First-principles data

Hf2ZrTiO8 [Pmm2, orthorhombic]
functional: DFT (PBE)
unit-cell parameter a: 3.971 Å
cell length b: 6.369 Å
lattice parameter c: 9.516 Å

NaAlSSe [R3m], (11-20) surface, 9.0 Å film
functional: DFT-LDA
electron affinity: 3.21 eV

CaAg [Cmcm, orthorhombic], (100) slab, 6.1 Å slab
functional: DFT (PBEsol)
work function φ: 3.28 eV

BaSrMgWO6 [F-43m, cubic]
functional: DFT (PBE)
unit-cell parameter a: 8.103 Å

LiC [Immm], P substituting for C, 1 in 16
functional: DFT (PBE)
remark: doubtful: it includes the strain energy of another functional's geometry
substitution energy E_sub: 1.56 eV

CaIn2Si2 [P4mm, tetragonal]
functional: PET-OMAD-S (machine-learned potential)
enthalpy of formation: 0.06 eV per atom

palmierite-type Sr3P2O8
functional: DFT (r2SCAN)
unit-cell parameter a: 5.394 Å
lattice parameter c: 19.82 Å
observed: a = 5.388, c = 19.786 Å (palmierite)

4H-carborundum
functional: DFT (PBE)
enthalpy of formation: -0.27 eV per atom
observed: formation enthalpy = -66.6 kJ/mol (4H)

shandite-type Ni3Sn2S2 [R-3m]
functional: DFT (PBEsol)
remark: doubtful
electronic density of states near the Fermi level (within about 0.4 eV): 0.494 states/eV per atom

CoI2 (cobalt diiodide) [P-3m1, trigonal], 2D slab, layer number N = 1
functional: DFT-LDA
electronic density of states near the Fermi level (within about 0.2 eV): 1.193 states/eV per atom
degree of spin polarisation around E_F: 49.19 %
maximum site-projected spin moment: 0.919 Bohr magnetons

B3PN2 [Cmc21, orthorhombic]
functional: GFN1-xTB (tight binding)
bulk modulus B: 276 GPa

MoGeSi [Pmn21]
functional: DFT (PBE)
remark: doubtful: it includes the strain energy of another functional's geometry
enthalpy of formation: -0.27 eV per atom